Computed values

PdPt3Ge2Si2 [Pm]
functional: PET-OMat-S (machine-learned potential)
bulk modulus: 149 GPa

Li<sub>3</sub>TlTeSe<sub>2</sub> [No. 123]
functional: PET-MAD-S 1.6 (machine-learned potential)
bulk modulus: 33 GPa